Formula & System & Theory & Remark & Result \\
\hline
a-HfO₂ (6.7 OH/nm²) & reaction O-H* + HfCl4 → O-HfCl3* + HCl at a full inhibitor layer of 2,2,6,6-tetramethyl-3,5-heptanedione (enol) (bound by Hthd + OH* → C11H19O2* + H2O; 1.7 per nm²), 10 Pa gas pressure, 1.19 nm² cell & transition-state theory on HSE06-D3(BJ)//r²SCAN+rVV10 & not checked against measurements; a surface atom is drawn up, over an unknown barrier; an unconfirmed saddle; one patch of a glass that a learned potential made; with estimated vibrations & log10 of the rate constant of the reaction from the adsorbed state in s⁻¹ (250 °C) 2.5 \\
amorphous Si₃N₄ with surface densities of 4.3 NH₂ and 4.3 NH per nm² & reaction N-H* + HfCl4 → N-HfCl3* + HCl at a full inhibitor layer of 1,2-ethanedithiol (bound by ethanedithiol + NH2* → C2H5S2* + NH3; 3.4 per nm²), 10 Pa gas pressure, 1.16 nm² cell & transition-state theory on HSE06-D3(BJ)//r²SCAN+rVV10 & not checked against measurements; from a constrained structure, not a true saddle; its edge-sharing tetrahedra may be unusually reactive; one patch of a glass that a learned potential made; the reference layer relaxed to a lower form; the slab has a lower form; with estimated vibrations & log10 of the rate constant of the reaction from the adsorbed state in s⁻¹ (250 °C) -6.0 \\
a-SiO₂ (4.1 OH/nm²) & reaction [C2H2N3]* + Ru(EtCp)2 → EtCp* + [C2H2N3]Ru(EtCp) (Ru(EtCp)2 = bis(ethylcyclopentadienyl)ruthenium) at a full inhibitor layer of 1,2,4-triazole (bound by triazole + OH* → C2H2N3* + H2O; 3.4 per nm²), less one molecule per cell,, 10 Pa gas pressure, 1.45 nm² cell & transition-state theory on HSE06-D3(BJ)//r²SCAN+rVV10 & not checked against measurements; a higher saddle may lie on the way; from a constrained structure, not a true saddle; one patch of a glass that a learned potential made; the slab has a lower form; with estimated vibrations & log10 of the rate constant of the reaction from the adsorbed state in s⁻¹ (250 °C) -26.1 \\
a-Al₂O₃ (7.2 OH/nm²) & reaction O-H* + MoCl5 → O-MoCl4* + HCl at a full inhibitor layer of ethanethiol (bound by EtSH + OH* → C2H5S* + H2O; 4.5 per nm²), 10 Pa gas pressure, 1.11 nm² cell & transition-state theory on rev-vdW-DF2//r²SCAN+rVV10 & not checked against measurements; an unconfirmed saddle; one patch of a glass that a learned potential made; the slab has a lower form; with estimated vibrations & log10 of the rate constant of the reaction from the adsorbed state in s⁻¹ (400 °C) -2.8 \\